DFT results

BaCrLaO6Ti [Pmma, orthorhombic] | DFT-HSE06 | largest magnitude of the magnetisation integrated over one Cr-centred atomic sphere: 2.37 μ_B